Calculated properties

W_Zr substitutional defect in amorphous Ru50Zr50, mean over sites by RPBE on r2SCAN geometries (remark: not checked against measurements; a learned potential made the glass; only 1 site gave a value) => substitution energy (against bulk W and bulk Zr) 1.60 eV
amorphous Ta2O5, reaction Ta-O + H2O → Ta-OH + H-O of one molecule with one Ta-O bond, at one 2.05 Å bond picked as typical, with the attacked Ta bonded to 6 O, and the leaving O to 3 Ta at angles of 108° and 124° to the bond by r2SCAN+rVV10 (remark: a learned potential made the glass; other bonds change too; the attacked bond doesn't fully break) => zero-point correction to the reaction energy (from the free gas and the empty glass) 0.16 eV
ZrCo2Si2 (zirconium cobalt silicide) (I4/mmm) by PBEsol + Boltzmann transport (remark: the same calculation in r2SCAN missed its lab check) => phonon-limited resistivity at 373 K (along a) 22.9 μΩ cm, phonon-limited resistivity at 373 K (along c) 9.60 μΩ cm, phonon-limited resistivity at 373 K (averaged over directions) 15.7 μΩ cm
the reaction Ru(CH2CHCH2)2(cod)(g) → Ru(s) + 17/2 C(s) + 11/2 CH4(g), cod: 1,5-cyclooctadiene by rev-vdW-DF2 (remark: this method missed its lab check, putting depositions too far uphill) => electronic reaction energy -6.22 eV, reaction free energy with each gas at 1 bar (200 °C) -9.61 eV, reaction free energy with each gas at 1 bar (300 °C) -10.24 eV, reaction free energy with each gas at 1 bar (400 °C) -10.86 eV
amorphous multicomponent oxide with In, Ga and Zn cations in a mole ratio of 2:1:3, O atom (bonded to 1 In, 1 Ga and 2 Zn; 2.80 Å from the defect) at interstitial H (charge -1; as H on metal; nearest metals Zn at 1.6 Å, Zn at 1.9 Å, Zn at 2.8 Å, Zn at 3.0 Å and In at 3.1 Å) by HSE06 on r2SCAN geometries (remark: such values missed their lab check; a learned potential made the glass; the structure isn't a minimum in HSE06; usually not the lowest form at this charge; the sign means little, as η is near 1) => quadrupole coupling C_Q of ¹⁷O -2.81 MHz
an adlayer of CO on W(110), 1.14 nm² cell by r2SCAN+rVV10//rev-vdW-DF2 (remark: a forced packing, past saturation) => mean adsorption energy per adsorbate (negative if bound) (17.6 per nm²) -1.25 eV
Y_W substitutional defect in amorphous W2N, mean over sites by PBEsol on r2SCAN geometries (remark: not checked against measurements; a learned potential made the glass; only 2 sites gave a value; sites were chosen for an easy hop of the host's atom) => barrier to hop into a neighbouring W vacancy 0.57 eV, activation energy of the vacancy hop relative to W's own (barrier difference less binding) -2.37 eV
YNi2Si2 (yttrium nickel silicide) (I4/mmm) by DFT (r2SCAN) (remark: not checked against measurements) => ballistic conductance per area (across the (001) plane) 0.788 ×10¹⁵ S/m², ballistic conductance per area (across the (100) plane) 0.671 ×10¹⁵ S/m², ballistic conductance per area (across the (110) plane) 0.641 ×10¹⁵ S/m², ballistic conductance per area (across the (101) plane) 0.714 ×10¹⁵ S/m², ballistic conductance per area (across the (111) plane) 0.669 ×10¹⁵ S/m², ballistic conductance per area (mean over all planes) 0.725 ×10¹⁵ S/m²